DFT results

Compound  Symmetry  experimental value  Theory  Electron effective mass m* [m_e]
C₁₄H₄N₄O₂S₂  P2₁/c  -  r2SCAN+rVV10  4.60
SiO2  R-3  SiO2 (amorphous): electron mass 0.5 m_e (film, tunnelling effective mass, thermally grown thin oxide, Fowler-Nordheim tunnelling)  DFT (r2SCAN)  0.62
K3AgS2  R-3c  -  r2SCAN+rVV10  0.45
strontium zinc cobalt oxide (Sr₁₂Zn₂Co₆O₂₅)  C2/m  -  r2SCAN+U  2.60
potassium lithium tin arsenide (KLiSnAs₂)  C2/m  -  r2SCAN+rVV10  0.13
silver scandium oxide (Ag₂ScO₄)  C2/c  -  DFT (r2SCAN)  2.00
CsTeSe₃  P2₁/c  -  r2SCAN+rVV10  0.52
niobium platinum sulfide (Nb₂Pt₃S₈)  Pbam  -  DFT (r2SCAN)  0.59